{"formula": "Ca2N2F", "sg": "C2/c", "case": "+1% biaxial strain in the (001) plane", "xc": "PET-OMat-S (machine-learned potential)", "E_strain [meV/atom]": 1.045, "average of the two in-plane principal stresses (tension taken as positive) [GPa]": 1.087}
{"formula": "TiIrCoGe", "sg": "I-4m2", "case": "+1% uniaxial strain along [001]", "xc": "r2SCAN+rVV10", "E_strain [meV/atom]": 1.057, "uniaxial normal stress (compression negative) [GPa]": 2.546}
{"formula": "rock-salt VC", "case": "+2.25% shear strain between [110] and [001]", "xc": "GFN1-xTB (tight binding)", "E_strain [meV/atom]": 1.379, "σ_shear [GPa]": 2.204}
{"formula": "rhombohedral MoS2", "case": "-2% uniaxial strain along [1-100]", "xc": "GFN1-xTB (tight binding)", "remark": "doubtful: it relaxed to a cell whose proportions differ from the given one's by over 8%", "E_strain [meV/atom]": 3.185, "uniaxial normal stress (compression negative) [GPa]": -2.895}
{"formula": "fluorite CeO2", "case": "+0.5% biaxial strain in the (111) plane", "xc": "PBEsol+D3(BJ)", "E_strain [meV/atom]": 0.534, "average of the two in-plane principal stresses (tension taken as positive) [GPa]": 1.339}
{"formula": "Sn2Ge3SiN8", "sg": "R3m", "case": "+1.5% uniaxial strain along [0001]", "xc": "PET-OMat-S (machine-learned potential)", "E_strain [meV/atom]": 2.751, "uniaxial normal stress (compression negative) [GPa]": 5.166}
{"formula": "VFe4AlSi2", "sg": "R-3m", "case": "-2.25% biaxial strain in the (10-10) plane", "xc": "GGA-PBEsol", "E_strain [meV/atom]": 18.68, "average of the two in-plane principal stresses (tension taken as positive) [GPa]": -12.98}
{"formula": "BaSr3O4", "sg": "Pm-3m", "case": "-2% biaxial strain in the (001) plane", "xc": "optB88-vdW", "E_strain [meV/atom]": 9.539, "average of the two in-plane principal stresses (tension taken as positive) [GPa]": -4.294}
{"formula": "ZrSn2S4Se2", "sg": "P3m1", "case": "+3% uniaxial strain along [11-20]", "xc": "r2SCAN+D3(BJ)", "E_strain [meV/atom]": 7.326, "uniaxial normal stress (compression negative) [GPa]": 3.195}
{"formula": "ordered Hg0.4Zn0.6S0.4Te0.6", "sg": "Imm2", "case": "+2% uniaxial strain along [100], other dimensions held", "xc": "Stillinger-Weber (force field)", "E_strain [meV/atom]": 3.070, "uniaxial normal stress (compression negative) [GPa]": 1.758}
{"formula": "AgCu8", "sg": "I4/mmm", "case": "+1.6% biaxial strain in the (001) plane", "xc": "r²SCAN", "remark": "doubtful", "E_strain [meV/atom]": 2.103}
{"formula": "ordered CaIn1.5Ga0.5Te4", "sg": "Pm", "case": "+3.6% biaxial strain in the (010) plane", "xc": "BLYP", "E_strain [meV/atom]": 10.97, "average of the two in-plane principal stresses (tension taken as positive) [GPa]": 1.183}